According to harmonic transition-state theory on optB88-vdW//rev-vdW-DF2, the dissociation of adsorbed Ru(dmbd)(CO)₃ into adsorbed Ru(CO)₃ and adsorbed dmbd on Ru(0001) (dmbd: 2,3-dimethylbutadiene) (remark: the same calculation in rev-vdW-DF2 missed its lab check on barriers; a ligand is bound by another atom than usual; the path may rise further; only an estimate, as no saddle converged) has a log10(k_rev/s⁻¹) at 300 °C, per site at unit coverages of -1.7.

At the harmonic transition-state theory on rev-vdW-DF2 level, the dissociation of adsorbed Si₃H₈ into adsorbed SiH₃SiH₂SiH₂ and adsorbed H on the Si-terminated (011) surface of PtSi (b < a < c setting) precovered with 15.8 Si per nm² (slab cell with a surface area of 1.58 nm²) (remark: this method missed its lab check on clean surfaces' barriers; the surface itself rearranges; the layer rearranges into a lower form than its reference; an adsorbed state may be short-lived; the search may have missed a lower arrangement of the layer) shows a log10(k_rev/s⁻¹) at 300 °C, per site at unit coverages of -5.6.

According to harmonic transition-state theory on RPBE//rev-vdW-DF2, the reaction SiH3Cl* → SiH2Cl* + H* on Si-terminated CoSi2(111) precovered with 3.6 CO per nm² (1.12 nm² cell) (remark: DFT didn't follow the whole path) has a log10(k_rev/s⁻¹) at 300 °C, per site at unit coverages of 4.6 and a base-10 logarithm of the reaction probability per incident gas molecule at 300 °C, if not blocked by the layer of -12.3.

According to harmonic transition-state theory on rev-vdW-DF2, the reaction Al(C2H5)(MeCp)* → Al(C2H5)* + (MeCp)* on Al-terminated D023-ZrAl3(110) (remark: this method missed its lab check on barriers; no saddle, as the path falls straight to the products) has a log10(k_rev/s⁻¹) at 300 °C, per site at unit coverages of 10.1.

According to harmonic transition-state theory on r²SCAN+rVV10//rev-vdW-DF2, Ir(c-CCHCHCHCH)(CH₂CHCHCH₂)* → Ir(CH₂CHCHCH₂)* + c-CCHCHCHCH* on Ir(100) (remark: the same calculation in rev-vdW-DF2 missed its lab check on barriers) has a log10(k_rev/s⁻¹) at 300 °C, per site at unit coverages of 9.7.

According to harmonic transition-state theory on r²SCAN+rVV10//rev-vdW-DF2, SiH₂I₂* dissociation to SiH₂I* and I* on the Co/Si-terminated CoSi(100) surface at a preadsorbed CH₂CHCH₂ coverage of 3.4 nm⁻² (slab cell with a surface area of 1.17 nm²) (remark: the same calculation in rev-vdW-DF2 missed its lab check on clean surfaces' barriers; the layer rearranges into a higher form than its reference, and a lower one may exist; the barrier may be too high, as the path starts above the reactants' lowest state; the slab's lower magnetic state isn't used) has a log10(k_rev/s⁻¹) at 300 °C, per site at unit coverages of -3.0.

According to harmonic transition-state theory on optB88-vdW//rev-vdW-DF2, surface Al(CH₃)₃ splitting into Al(CH₃)₂ and CH₃, all adsorbed, on Al/Ir-terminated IrAl(110) precovered with 7.8 Cl per nm² (slab cell with a surface area of 1.02 nm²) (remark: the same calculation in rev-vdW-DF2 missed its lab check on clean surfaces' barriers; the layer rearranges into a higher form than its reference, and a lower one may exist; only an estimate, as no saddle converged) has a log10(k_rev/s⁻¹) at 300 °C, per site at unit coverages of 10.2.

At the harmonic transition-state theory on optB88-vdW//rev-vdW-DF2 level, the reaction Al(C2H5)3* + RuCl2(CO)3* → Al(C2H5)3Cl* + RuCl(CO)3* on Al/Ru-terminated RuAl(110) (remark: the same calculation in rev-vdW-DF2 missed its lab check on barriers; a bond is so stretched that an adsorbate may be little more than its pieces; the barrier may be too low, as DFT didn't follow the whole path) shows a log10(k_rev/s⁻¹) at 300 °C, per site at unit coverages of 5.5.